Simulation summary

Crystal  Symmetry  Case  Method  Remark  Result
CdSnSbP  Cc, no. 9  -  r2SCAN+rVV10  -  mean atomic volume 29.4 Å³/atom
TbHg₂  P6/mmm, no. 191  -  r2SCAN+D4  4f moments left out; the magnetic order is undecided  net spin moment 0.07 μ_B/atom
Zr2CoAs  P21/m  -  DFT (r2SCAN)  -  shear modulus G 80 GPa; Young's modulus E 202 GPa
α-SrSiO₃ (101̄) surface  C2/c, no. 15  -  r2SCAN+rVV10  -  electron affinity at the semilocal level 2.00 eV; semilocal IP 7.25 eV
Ca3V5O12  Ia-3d  -  DFT (r2SCAN)  -  mean atomic volume 11.9 Å³/atom
RbTaO3  Pm-3m  -  DFT (r2SCAN)  -  net spin moment 0.00 μ_B/atom
MgPtIn  F-43m  (111) surface  DFT (r2SCAN)  on the Mg side of (111), O next to Mg, H to Pt  r2SCAN activation energy for dissociation of adsorbed H₂O 0.46 eV; adsorption energy ΔE_ads of H₂O dissociated into neighboring fragments, calculated with r2SCAN -0.95 eV; E_TS for H₂O dissociation in r2SCAN -0.355 eV
Ca8La8Fe8Sn7RuO48  P1  -  r2SCAN+U  -  density 6.01 g/cm3; decomposition energy ΔE_d (compound minus competing phases) 30 meV/atom
Sr₂HfS₄ (201) surface  Pbam, no. 55  -  DFT (r2SCAN)  -  specific surface energy 0.39 J/m^2
AgZnGaTe3  Cm  -  r2SCAN+rVV10  -  lowest formation energy of an A_B + B_A antisite defect pair 0.17 eV
ScTe₅  Cmcm, no. 63  -  DFT (r2SCAN)  -  lowest formation energy of an A_B + B_A antisite defect pair 1.61 eV
CaAl2O4  P21/c  interstitial N  DFT (r2SCAN)  -  ΔM_tot of the cell on adding one N atom 1 Bohr magnetons
MgZrCl₆  P3̄1c, no. 163  -  r2SCAN+rVV10  -  density 2.68 g/cm3; decomposition energy ΔE_d (compound minus competing phases) -9 meV/atom; cohesive energy per atom 4.15 eV per atom
Ba₃Pt₄Sb₄ (011) surface  Immm, no. 71  -  r2SCAN+rVV10  -  specific surface energy 0.66 J/m^2
Ag₃InAl₂Se₆  I4̄, no. 82  -  HSE06+D3  -  calculated bandgap energy 1.91 eV
W₂MoMn₃B₄ (001) surface  Amm2, no. 38  -  DFT (r2SCAN)  -  specific surface energy 3.08 J/m^2